Compound  Space group  Case  Method  Remark  Result
monoclinic YAl3N4  Cm  cobalt dopant on an yttrium site, alloy with ordered site occupancies  r2SCAN with HSE06 band edges  a further charge may be stable; this method missed its lab check  highest stable defect charge state 2 e; lowest stable charge state q -1 e
zircon-type hafnium orthosilicate  -  fluorine dopant on an oxygen site  DD-RSH-CAM  this method missed its lab check  highest stable defect charge state 1 e; lowest stable charge state q -1 e
3C-SiC  F-43m  interstitial W  DD-RSH-CAM  a lower state may be missing; this method missed its lab check  highest stable defect charge state 4 e; lowest stable charge state q 0.00 e
alpha-stannous oxide  P4/nmm  aluminum dopant on a tin site  r2SCAN+rVV10 with HSE06 band edges  this method missed its lab check  highest stable defect charge state 1 e; lowest stable charge state q 0.00 e
cubic zinc telluride  F-43m  ruthenium dopant on a zinc site  r2SCAN+rVV10 with HSE06 band edges  a charge may not be stable  highest stable defect charge state 2 e
zinc-blende gallium(III) phosphide  -  zirconium dopant on a gallium site  DD-RSH-CAM  this method missed its lab check  highest stable defect charge state 1 e; lowest stable charge state q -1 e
AlSb  F-43m  Ge on Sb's site  HSE06 hybrid DFT  not checked against measurements  highest stable defect charge state 0.00 e; lowest stable charge state q -1 e
CuAu-ordered GaAlAs2  P-4m2  ruthenium dopant on a gallium site, alloy with ordered site occupancies  HSE06 hybrid DFT  -  highest stable defect charge state 1 e
α-trisilicon tetranitride  -  interstitial platinum atom  HSE06 hybrid DFT  a lower state may be missing; a further charge may be stable; this method missed its lab check  highest stable defect charge state 2 e
N on S's site beside N on S's site in the same plane in free-standing monolayer 2H-MoS2  -  -  HSE06 hybrid DFT  a charge is only barely stable  most positive thermodynamically stable charge 0.00 e; minimum stable defect charge q_min -2 e
Cu2O  Pn-3m  Mn on Cu's site  HSE06 hybrid DFT  a further charge may be stable; this method missed its lab check  highest stable defect charge state 1 e; lowest stable charge state q 0.00 e
diamond (carbon)  -  interstitial ruthenium atom  HSE06 hybrid DFT  a lower state may be missing; this method missed its lab check  highest stable defect charge state 2 e; lowest stable charge state q -1 e
cubic scandium(III) oxide  -  silicon dopant on a scandium site, Wyckoff position 24d, coordinated by 6 O at an average distance of 2.12 Å  r2SCAN with HSE06 band edges  a further charge may be stable; this method missed its lab check  highest stable defect charge state 1 e; lowest stable charge state q -1 e
Zn4SeS3  P-43m  Sb on Se's site, an ordered alloy  r2SCAN with HSE06 band edges  a further charge may be stable; a charge may not be stable; this method missed its lab check  highest stable defect charge state 5 e
monoclinic hafnium dioxide  P21/c  interstitial gold atom  DD-RSH-CAM  a further charge may be stable; a lower state may be missing; the carriers may be the host's own; this method missed its lab check  highest stable defect charge state 3 e; lowest stable charge state q -1 e
triclinic hafnium zirconate  P-1  interstitial phosphorus atom, alloy with ordered site occupancies  HSE06 hybrid DFT  a lower state may be missing; this method missed its lab check  highest stable defect charge state 5 e; lowest stable charge state q -3 e
polar orthorhombic zirconium oxide  -  interstitial carbon atom  DD-RSH-CAM  a lower state may be missing; a further charge may be stable; this method missed its lab check  highest stable defect charge state 4 e; lowest stable charge state q -2 e
rhombohedral IGZO  R3m  calcium dopant on a gallium site  r2SCAN with HSE06 band edges  a further charge may be stable; this method missed its lab check  highest stable defect charge state 0.00 e; lowest stable charge state q -1 e
LiNbO3-type lithium metatantalate  -  interstitial nickel atom  HSE06 hybrid DFT  a further charge may be stable; a lower state may be missing; this method missed its lab check  highest stable defect charge state 4 e; lowest stable charge state q 0.00 e
nitrogen substituting for sulfur in a free-standing 2H Janus MoSSe single layer  -  -  HSE06 hybrid DFT  a charge is only barely stable  most positive thermodynamically stable charge 1 e; minimum stable defect charge q_min -1 e
tetragonal BaTiO3  P4mm  interstitial Ru  HSE06 hybrid DFT  the perfect host is probably unstable at 0 K; a further charge may be stable; a lower state may be missing; this method missed its lab check  highest stable defect charge state 4 e; lowest stable charge state q 0.00 e
cubic zinc(II) selenide  -  chromium dopant on a zinc site  r2SCAN with HSE06 band edges  a charge may not be stable; this method missed its lab check  highest stable defect charge state 2 e
alpha-gallia  R-3c  nickel dopant on a gallium site  HSE06 hybrid DFT  a charge may not be stable; the carriers may be the host's own; this method missed its lab check  highest stable defect charge state 3 e
α-germanium  -  indium on a lattice site  HSE06 hybrid DFT  this method missed its lab check  highest stable defect charge state 0.00 e; lowest stable charge state q -1 e